Formula & Space group & Method & Result \\
\hline
Fe$_{3}$GaAs & P$\bar{6}$m2 & DFT (r2SCAN) & interband ε$_{2}$ at 0.5 eV 34; interband ε$_{2}$ at 0.75 eV 21; interband ε$_{2}$ at 1 eV 22; interband ε$_{2}$ at 1.25 eV 25; interband ε$_{2}$ at 1.5 eV 27; interband ε$_{2}$ at 2 eV 20 \\
InSn$_{3}$Te$_{4}$ & P4/mmm & r2SCAN+rVV10 & shortest In–Te distance 3.14 angstrom; shortest Sn–Te distance 3.14 angstrom \\
CaWO4 & P21/c & DFT (r2SCAN) & average net Bader charge per Ca atom 1.63 e; average net Bader charge per W atom 3.17 e; average net Bader charge per O atom -1.20 e \\
C$_{6}$H$_{2}$N$_{3}$O$_{7}$Tl & P2$_{1}$/c & r2SCAN+rVV10 & effective hole mass parallel to a 2.8 mₑ; m$_{h}$* along b 20 mₑ; hole effective mass m$_{h}$* normal to the (001) plane 37 mₑ \\